First-principles data

According to HSE06, O vacancy with 2 added H atoms near the amorphous Al2O3/amorphous SiO2 interface (z = 1.7 Å into amorphous SiO2, with z = 0 at interface 1) (remark: one site in one model; one charge is only metastable; this method missed its lab check) has a transition level above valence band of amorphous Al2O3 (+2/+1) of 5.55 eV.